## Sc2FeGe2 (C2/m)
r²SCAN results
average volume per atom: 17 A^3/atom

## Rb3La2InO6 (C2/m)
r²SCAN results
number of 5s electrons per indium atom in filled states: 0.6
VBM-referenced center of mass of the occupied In 5s partial DOS: -4.03 eV
number of 5p electrons per indium atom in filled states: 0.7
VBM-referenced center of mass of the occupied In 5p partial DOS: -2.14 eV
number of 2p electrons per oxygen atom in filled states: 5.0
VBM-referenced center of mass of the occupied O 2p partial DOS: -0.97 eV

## Ca2UPuN4 (P2/m)
r²SCAN results
DOS at EF: 0.19 per eV per atom

## Zr2Cu3Al (P63/mmc)
r²SCAN results
net magnetic moment μ: 0.4 μB/atom

## Ta6NbRh (Amm2)
r²SCAN results
unscreened Drude plasma energy: 6.33 eV
lowest bulk plasmon energy: 22.36 eV
plasmonic FOM (−Re ε/Im ε) at 633 nm: 0.28
solar energy absorption of an opaque layer: 34 %
visible light transmission (VLT) through a 10 nm film: 18 %
width of the energy range where the principal components of Re ε differ in sign: 0.00 eV

## NaPbO(AsO4) (C2/c)
r2SCAN shifted to the HSE06 gap results
threshold energy for direct absorption of 1 per micrometer: 3.32 eV
calculated absorption onset relative to the band gap: 0.51 eV
threshold energy for direct absorption of 10 per micrometer: 3.98 eV
direct absorption coefficient at 589 nm: 0.00 per μm
ideal solar cell efficiency for a 0.5 μm thick absorber with direct absorption only: 1.8 %

## Rb5V2S6 (C2/c)
r2SCAN+rVV10 results
net magnetic moment μ: 0.0 μB/atom

## Mn3Ta2O8 (I41/a)
r2SCAN+U results
dNN(Ta–O): 1.93 Å
dNN(Mn–O): 2.00 Å

## K3Pu2O5F2 (P-1)
r2SCAN+U results
number of 3p electrons per potassium atom in filled states: 6.0
VBM-referenced center of mass of the occupied K 3p partial DOS: -12.78 eV
number of 6d electrons per plutonium atom in filled states: 1.5
VBM-referenced center of mass of the occupied Pu 6d partial DOS: -3.42 eV
number of 5f electrons per plutonium atom in filled states: 4.7
VBM-referenced center of mass of the occupied Pu 5f partial DOS: -1.65 eV

## La7Bi2SbN2 (I4/mmm)
r2SCAN+rVV10 results
real permittivity ε′ at 633 nm: 5.1
ε2 at 633 nm: 5.8

## NaAcTi2O6 (Imm2)
r²SCAN results
enthalpy of formation: -3.3 eV atom⁻¹

## Ba2Mg2GeSi (P-6m2)
r²SCAN results
compression modulus: 36 GPa

## ZrRuPtIn (I-4m2)
r²SCAN results
enthalpy of formation: -0.7 eV atom⁻¹

## CuAl2-type Zr2Ni
r²SCAN results
unscreened Drude plasma energy: 3.05 eV
minimum Drude plasma frequency over polarization directions: 2.67 eV
lowest bulk plasmon energy: 16.88 eV
plasmonic FOM (−Re ε/Im ε) at 633 nm: 0.48
solar energy absorption of an opaque layer: 34 %
visible light transmission (VLT) through a 10 nm film: 22 %

## Ba2Ge2Te5 (Pna21)
r2SCAN+rVV10 results
hole mass parallel to the c-axis: 0.96 m₀
mh* (∥ b): 1.1 m₀
a-axis hole mass mh,a: 2.5 m₀

## Ba2PdPt4Sn3 (P-4m2)
r²SCAN results
unscreened Drude plasma energy: 4.15 eV
minimum Drude plasma frequency over polarization directions: 2.65 eV
lowest bulk plasmon energy: 11.56 eV
plasmonic FOM (−Re ε/Im ε) at 633 nm: 0.14
solar energy absorption of an opaque layer: 41 %
visible light transmission (VLT) through a 10 nm film: 34 %

## Tl2Pb2TeO6 (C2/m)
r²SCAN results
average volume per atom: 19 A^3/atom

## Rb6H4Se (Cmcm)
r2SCAN+rVV10 results
calculated Eg^dir: 2.54 eV

## Sr2Ni4ZnSb3 (P-4m2)
r²SCAN results
reflectance trough wavelength: 410 nm
R at the reflectance dip: 29 %

## TlPbInBr6 (P-31c)
r2SCAN+rVV10 results
hole eff. mass (ab plane): 1.2 m₀
hole mass parallel to the c-axis: 1.3 m₀

## LaMgPd (Pnma)
r²SCAN results
real permittivity ε′ at 633 nm: -5.1
ε2 at 633 nm: 15

## Au2AlTe3 (Cc)
r2SCAN+rVV10 results
average Au Bader charge: -0.25 e
average Al Bader charge: 1.92 e
average Te Bader charge: -0.48 e

## VRhGa (P63/mmc)
r²SCAN results
calculated electronic band gap: 0.0 eV

## Ba3Mg3Ag8 (Immm)
r²SCAN results
DOS at EF: 0.47 per eV per atom